{"formula": "double perovskite strontium aluminum niobate", "case": "germanium at the aluminum position, 1 in 4", "xc": "GGA-PBEsol", "remark": "doubtful", "net spin magnetisation per cell [μB]": 0.126, "max. atomic spin moment ms [μB]": 0.032}
{"formula": "GaMnTiC", "sg": "P63mc, no. 186", "case": "neutral interstitial manganese, 32-atom cell", "xc": "GGA-PBEsol", "largest atomic shift in the host crystal [Å]": 1.744}